First-principles data

With PBEsol+DMFT, we obtain for VAu (Pm-3m) a maximum long-time d-shell magnetic moment in the paramagnetic phase of 2.733 μB and a maximum instantaneous local moment of a d shell of 3.083 μB.
Calculations on Nb₃SnO₈ (P2, monoclinic) with PBEsol+DMFT yield a maximum long-time d-shell magnetic moment in the paramagnetic phase of 0.494 μB, a maximum instantaneous local moment of a d shell of 1.445 μB and a QP mass enhancement of 1.497.
Calculations on Co9AuSn2 (P-3m1) with PBEsol+DMFT yield a maximum long-time d-shell magnetic moment in the paramagnetic phase of 1.733 μB and a maximum instantaneous local moment of a d shell of 1.907 μB.
With PBEsol+DMFT, we obtain for Ni₃Fe₃Cu₂ (Cmmm, orthorhombic) a maximum long-time d-shell magnetic moment in the paramagnetic phase of 2.464 μB and a maximum instantaneous local moment of a d shell of 2.697 μB.
Calculations on Zr₃VCN₃ (P4/mmm, tetragonal) (fixed Zr₃HfCN₃ cell) with PBEsol+DMFT yield a maximum long-time d-shell magnetic moment in the paramagnetic phase of 2.369 μB and a maximum instantaneous local moment of a d shell of 2.694 μB.
With PBEsol+DMFT, we obtain for TaMoN (P4/nmm, tetragonal) (-2% uniaxial strain parallel to [001]) a maximum long-time d-shell magnetic moment in the paramagnetic phase of 0.019 μB, a maximum instantaneous local moment of a d shell of 1.707 μB and a QP mass enhancement of 1.050.
With PBEsol+DMFT, we obtain for Co₄NiCu₃ (R-3m, rhombohedral) a maximum long-time d-shell magnetic moment in the paramagnetic phase of 0.929 μB, a maximum instantaneous local moment of a d shell of 1.628 μB and a QP mass enhancement of 2.442.
With PBEsol+DMFT, we obtain for AuCuFe2O4 (P-6m2) (+2.4% biaxial strain in the (0001) plane, other dimensions held) a maximum long-time d-shell magnetic moment in the paramagnetic phase of 4.764 μB and a maximum instantaneous local moment of a d shell of 4.787 μB.
Calculations on NbV₂Si (Ama2, orthorhombic) with PBEsol+DMFT yield a maximum long-time d-shell magnetic moment in the paramagnetic phase of 0.362 μB, a maximum instantaneous local moment of a d shell of 1.903 μB and a QP mass enhancement of 1.288.
With PBEsol+DMFT, we obtain for CaCo₂As₂ (I4/mmm, tetragonal) a maximum long-time d-shell magnetic moment in the paramagnetic phase of 0.391 μB, a maximum instantaneous local moment of a d shell of 1.409 μB and a QP mass enhancement of 1.702.
With PBEsol+DMFT, we obtain for BaNi₃O₄ (Cmmm, orthorhombic) (remark: not the ground state) a maximum long-time d-shell magnetic moment in the paramagnetic phase of 1.849 μB and a maximum instantaneous local moment of a d shell of 1.907 μB.
With PBEsol+DMFT, we obtain for Mo₂ZrVSe₈ (Pmm2, orthorhombic) a maximum long-time d-shell magnetic moment in the paramagnetic phase of 0.441 μB, a maximum instantaneous local moment of a d shell of 1.866 μB and a QP mass enhancement of 1.248.
With PBEsol+DMFT, we obtain for Co₄Ni₃Ga (I4/mmm, tetragonal) a maximum long-time d-shell magnetic moment in the paramagnetic phase of 0.882 μB, a maximum instantaneous local moment of a d shell of 1.614 μB and a QP mass enhancement of 2.321.
Calculations on W₂CoAl₃ (R-3m, rhombohedral) with PBEsol+DMFT yield a maximum long-time d-shell magnetic moment in the paramagnetic phase of 0.098 μB, a maximum instantaneous local moment of a d shell of 1.343 μB and a QP mass enhancement of 1.169.
With PBEsol+DMFT, we obtain for TaRh (Pmma, orthorhombic) a maximum long-time d-shell magnetic moment in the paramagnetic phase of 0.048 μB, a maximum instantaneous local moment of a d shell of 1.256 μB and a QP mass enhancement of 1.034.
Calculations on ScNb₄Fe₅ (P4/mmm, tetragonal) with PBEsol+DMFT yield a maximum long-time d-shell magnetic moment in the paramagnetic phase of 0.969 μB, a maximum instantaneous local moment of a d shell of 1.910 μB and a QP mass enhancement of 2.081.
With PBEsol+DMFT, we obtain for IrNi₅ (Cmmm, orthorhombic) (fixed CoNi₅ cell) a maximum long-time d-shell magnetic moment in the paramagnetic phase of 0.181 μB, a maximum instantaneous local moment of a d shell of 1.044 μB and a QP mass enhancement of 1.557.
Calculations on Mn₈CoNi₃Al₄ (P-43m, cubic) with PBEsol+DMFT yield a maximum long-time d-shell magnetic moment in the paramagnetic phase of 2.558 μB and a maximum instantaneous local moment of a d shell of 2.985 μB.
Calculations on Mg₂Ni₂Al (Immm, orthorhombic) (+4.5% shear deformation between [001] and [100]) with PBEsol+DMFT yield a maximum long-time d-shell magnetic moment in the paramagnetic phase of 0.028 μB, a maximum instantaneous local moment of a d shell of 0.893 μB and a QP mass enhancement of 1.127.
With PBEsol+DMFT, we obtain for Hf₃NbO₈ (Cmmm, orthorhombic) a maximum long-time d-shell magnetic moment in the paramagnetic phase of 0.933 μB and a maximum instantaneous local moment of a d shell of 1.480 μB.
With PBEsol+DMFT, we obtain for RuWMoO8 (Cm) a maximum long-time d-shell magnetic moment in the paramagnetic phase of 0.332 μB, a maximum instantaneous local moment of a d shell of 1.580 μB and a QP mass enhancement of 1.248.
Calculations on Ti₄Pt₅Al (P4/mmm, tetragonal) with PBEsol+DMFT yield a maximum long-time d-shell magnetic moment in the paramagnetic phase of 0.245 μB, a maximum instantaneous local moment of a d shell of 1.633 μB and a QP mass enhancement of 1.246.
With PBEsol+DMFT, we obtain for TaRu (P4/mmm, tetragonal) (+1% (100) biaxial strain) a maximum long-time d-shell magnetic moment in the paramagnetic phase of 0.099 μB, a maximum instantaneous local moment of a d shell of 1.504 μB and a QP mass enhancement of 1.077.
Calculations on Ti₃Co₃Cu₄ (P3m1, trigonal) with PBEsol+DMFT yield a maximum long-time d-shell magnetic moment in the paramagnetic phase of 1.073 μB, a maximum instantaneous local moment of a d shell of 1.692 μB and a QP mass enhancement of 1.985.